orthorhombic AgCu4NiSn2 (Pmm2); MACE-MPA-0 (machine-learned potential); mean atomic volume: 15.0 Å3/atom
cubic Nb3Ir (Pm-3n), +2.4% biaxial strain in the (111) plane, other dimensions held; vdW-DF2; N(E) within ~0.2 eV of EF: 0.754 states/eV per atom
trigonal ZrCr3Al2C2 (P3m1); hybrid DFT (HSE06); enthalpy of formation: 0.15 eV per atom
LiHTe (Pmc21), +1.5% biaxial strain in the (100) plane; HSE06@PBE; computed E_gap: 2.74 eV
orthorhombic TiNb6Au (Amm2); PET-MAD-S 1.6 (machine-learned potential); enthalpy of formation: -0.09 eV per atom
cubic PdTe2 (Pa-3); DFT (r2SCAN); VRH shear modulus G: 22.85 GPa; VRH Young's modulus: 62.38 GPa; elastic constant C11: 107.8 GPa; elastic constant C12: 61.57 GPa; elastic constant C44: 22.67 GPa; Poisson's ratio from the Hill-averaged bulk and shear moduli: 0.365
monoclinic Si2HCl5 (P21/c), at 1 GPa; rVV10; mh* (harmonic average over directions): 2.339 m0
cubic V6NiSi (Pm-3); DFT (LDA); total magnetic moment per atom: 0.00 μB per atom
monoclinic Ru2CuAl6 (C2/c), -1.5% uniaxial strain along [010]; AM05; N(E) within ~0.4 eV of EF: 0.469 states/eV per atom
trigonal Li2TeCl6 (P-31m), P-31m order with 67% unlike pairs; HSE06+D3(BJ); computed E_gap: 3.43 eV
MAX-phase Ti2GaC, +1.2% uniaxial strain along [0001]; DFT (r2SCAN); mean atomic volume: 13.8 Å3/atom
monoclinic CuPd4Se (C2/m); DFT (r2SCAN); ⟨dNN⟩ (Cu site, 14-fold coordination): 2.889 Å
monoclinic PtPdSi2 (P21/m); DFT (PBEsol); N(E) within ~0.2 eV of EF: 0.237 states/eV per atom
tetragonal ordered GaP0.875Sb0.125 (I-42m), +1.6% biaxial strain in the (001) plane, other dimensions held; DFT (LDA); computed minimum direct energy gap: 0.964 eV
rhombohedral Na4ZnP2 (R-3m); vdW-DF-cx (remark: doubtful: it includes the strain energy of another functional's geometry); enthalpy of formation: -0.36 eV per atom
hexagonal SnAt2 (P63mc); r2SCAN+rVV10; unit-cell parameter a: 4.537 Å; c: 14.48 Å; density: 6.930 g/cc; average nearest-neighbour interatomic distance: 3.266 Å
monoclinic HfTiFe3Sb2 (Cm), R3m order; LC-ωPBE; computed E_gap: 5.95 eV
GeSi13 (Cm), +0.8% uniaxial strain along [010]; Tersoff (force field); mean atomic volume: 20.3 Å3/atom
stannite-type Cu2CdSnTe4, -2.4% biaxial strain in the (110) plane; hybrid DFT (HSE06); computed E_gap: 0.48 eV
orthorhombic PbCu2GeO4 (I222); hybrid DFT (HSE06); enthalpy of formation: -1.06 eV per atom
rhombohedral Sn7Se5Te2 (R-3m), +2.25% shear strain between [0001] and [1-100]; MACE-MPA-0 (machine-learned potential); elastic strain energy: 1.526 meV per atom; τ_shear: 0.746 GPa
KAt (F-43m); MS-B86bl; energy relative to the rock-salt phase: 62.65 meV per atom
cubic MgZr3N (Pm-3m); SCAN; enthalpy of formation: -0.84 eV per atom
Ga2Al4P5As (P3m1); TASK; energy at which optical absorption first reaches 10 per micrometre: 3.777 eV; optical reflectivity at a wavelength of 589 nm: 22.61 %; refractive index at 589 nm: 2.813; Im(ñ) at 589 nm: 0.000; refractive index at 193 nm: 2.437; Im(ñ) at 193 nm: 2.723